Calculated properties

crystal & space group & case & theory & result \\
\hline
NiO & R$\bar{3}$m & -1.2% strain applied along the [0001] axis & rigid-ion Morse (force field) & energy relative to the unstrained cell 1.201 meV/atom; uniaxial stress, positive in tension -3.461 GPa \\
Pt2Mo-type VNi2 & Immm & - & PBEsol & density of states within about 0.2 eV of the Fermi level 0.855 states/eV per atom; mean Fermi velocity 3.494 10⁵ m/s \\